{"compound": "cobalt palladium silicide CoPd5Si3", "space_group": "Amm2", "method": "r2SCAN", "mass per unit volume [g cm⁻³]": 8.99, "formation energy with respect to competing phases [meV atom⁻¹]": 78, "DOS at EF [per eV per atom]": 0.13}
{"compound": "barium nickel carbide BaNiC", "space_group": "R-3m", "method": "r2SCAN", "mass per unit volume [g cm⁻³]": 5.70, "formation energy with respect to competing phases [meV atom⁻¹]": 65, "crystal binding energy relative to isolated atoms [eV/atom]": 4.83, "DOS at EF [per eV per atom]": 0.55}
{"compound": "Ta4Mn7Si", "space_group": "P-3m1", "method": "r2SCAN", "mass per unit volume [g cm⁻³]": 11.68, "formation energy with respect to competing phases [meV atom⁻¹]": 8, "crystal binding energy relative to isolated atoms [eV/atom]": 5.14, "DOS at EF [per eV per atom]": 0.50}
{"compound": "yttrium zinc nickel selenide Y2ZnNiSe5", "space_group": "C2/m", "method": "r2SCAN+rVV10", "mass per unit volume [g cm⁻³]": 5.09, "formation energy with respect to competing phases [meV atom⁻¹]": 108, "crystal binding energy relative to isolated atoms [eV/atom]": 4.57, "DOS at EF [per eV per atom]": 0.05}
{"compound": "BaSr3Ti2Tc2O12", "space_group": "P4/mmm", "method": "r2SCAN", "mass per unit volume [g cm⁻³]": 5.94, "formation energy with respect to competing phases [meV atom⁻¹]": 7, "crystal binding energy relative to isolated atoms [eV/atom]": 6.11}
{"compound": "intermetallic MnCuGa", "space_group": "Imma", "method": "r2SCAN", "mass per unit volume [g cm⁻³]": 7.53, "formation energy with respect to competing phases [meV atom⁻¹]": 28, "crystal binding energy relative to isolated atoms [eV/atom]": 3.48, "DOS at EF [per eV per atom]": 0.28}
{"compound": "tin ruthenium selenide Sn2RuSe6", "space_group": "C2/m", "method": "r2SCAN+rVV10", "mass per unit volume [g cm⁻³]": 6.16, "formation energy with respect to competing phases [meV atom⁻¹]": 59, "crystal binding energy relative to isolated atoms [eV/atom]": 3.74, "DOS at EF [per eV per atom]": 0.06}
{"compound": "BaSiF6", "space_group": "R-3m", "method": "r2SCAN", "mass per unit volume [g cm⁻³]": 4.44, "formation energy with respect to competing phases [meV atom⁻¹]": -159, "crystal binding energy relative to isolated atoms [eV/atom]": 5.34, "experiment": "density = 4.279 g/cm³ (listed as specific gravity)"}
{"compound": "ruthenium tungsten oxide Ru2WO7", "space_group": "P2_1/c", "method": "r2SCAN+rVV10", "mass per unit volume [g cm⁻³]": 7.27, "formation energy with respect to competing phases [meV atom⁻¹]": 78, "crystal binding energy relative to isolated atoms [eV/atom]": 5.77}
{"compound": "nickel palladium antimonide Ni3Pd6Sb", "space_group": "C2/m", "method": "r2SCAN", "mass per unit volume [g cm⁻³]": 10.91, "crystal binding energy relative to isolated atoms [eV/atom]": 4.23, "DOS at EF [per eV per atom]": 0.756}
{"compound": "ErYO2(SeO4)", "space_group": "I4_1cd", "method": "r2SCAN+rVV10", "mass per unit volume [g cm⁻³]": 6.49, "formation energy with respect to competing phases [meV atom⁻¹]": -6}
{"compound": "intermetallic V4MnIr", "space_group": "P3m1", "method": "r2SCAN", "mass per unit volume [g cm⁻³]": 9.48, "crystal binding energy relative to isolated atoms [eV/atom]": 5.19, "DOS at EF [per eV per atom]": 0.533}
{"compound": "barium copper oxide BaCu3O4", "space_group": "P4/mmm", "method": "r2SCAN+U", "mass per unit volume [g cm⁻³]": 5.44}
{"compound": "barium iridium oxide BaIr2O5", "space_group": "Cmcm", "method": "r2SCAN", "mass per unit volume [g cm⁻³]": 9.37, "formation energy with respect to competing phases [meV atom⁻¹]": 53, "crystal binding energy relative to isolated atoms [eV/atom]": 5.26, "DOS at EF [per eV per atom]": 0.39}
{"compound": "indium tantalum oxide InTaO2", "space_group": "Pmm2", "method": "r2SCAN", "mass per unit volume [g cm⁻³]": 7.86, "formation energy with respect to competing phases [meV atom⁻¹]": 57, "crystal binding energy relative to isolated atoms [eV/atom]": 6.12, "DOS at EF [per eV per atom]": 0.16}
{"compound": "AuGeN", "space_group": "P21/m", "method": "r2SCAN", "mass per unit volume [g cm⁻³]": 10.42, "crystal binding energy relative to isolated atoms [eV/atom]": 4.08, "DOS at EF [per eV per atom]": 0.123}
{"compound": "intermetallic Cu2NiIn", "space_group": "C2/m", "method": "r2SCAN", "mass per unit volume [g cm⁻³]": 8.83, "formation energy with respect to competing phases [meV atom⁻¹]": 16, "crystal binding energy relative to isolated atoms [eV/atom]": 3.81, "DOS at EF [per eV per atom]": 0.37}
{"compound": "LiSc2CuGaH", "space_group": "P4/nmm", "method": "r2SCAN", "mass per unit volume [g cm⁻³]": 4.30, "formation energy with respect to competing phases [meV atom⁻¹]": 39, "crystal binding energy relative to isolated atoms [eV/atom]": 3.58, "DOS at EF [per eV per atom]": 0.29}
{"compound": "K4CuSb3", "space_group": "P-1", "method": "r2SCAN", "mass per unit volume [g cm⁻³]": 3.31, "formation energy with respect to competing phases [meV atom⁻¹]": 44, "crystal binding energy relative to isolated atoms [eV/atom]": 2.33}
{"compound": "platinum gold phosphide Pt4Au5P", "space_group": "P-42m", "method": "r2SCAN", "mass per unit volume [g cm⁻³]": 17.85, "formation energy with respect to competing phases [meV atom⁻¹]": 39, "crystal binding energy relative to isolated atoms [eV/atom]": 4.44, "DOS at EF [per eV per atom]": 0.34}
{"compound": "bismuth zirconium oxide Bi2ZrO5", "space_group": "R-3m", "method": "r2SCAN+rVV10", "mass per unit volume [g cm⁻³]": 9.06, "formation energy with respect to competing phases [meV atom⁻¹]": 100, "crystal binding energy relative to isolated atoms [eV/atom]": 5.33}
{"compound": "intermetallic LaRh2Al5", "space_group": "Immm", "method": "r2SCAN", "mass per unit volume [g cm⁻³]": 5.45, "formation energy with respect to competing phases [meV atom⁻¹]": 40, "crystal binding energy relative to isolated atoms [eV/atom]": 4.93, "DOS at EF [per eV per atom]": 0.42}
{"compound": "SrYO2", "space_group": "P21/m", "method": "r2SCAN", "mass per unit volume [g cm⁻³]": 4.70, "formation energy with respect to competing phases [meV atom⁻¹]": 69, "crystal binding energy relative to isolated atoms [eV/atom]": 6.00, "DOS at EF [per eV per atom]": 0.08}
{"compound": "scandium germanide ScGe2", "space_group": "Cmcm", "method": "r2SCAN", "mass per unit volume [g cm⁻³]": 5.72, "crystal binding energy relative to isolated atoms [eV/atom]": 4.50, "DOS at EF [per eV per atom]": 0.37}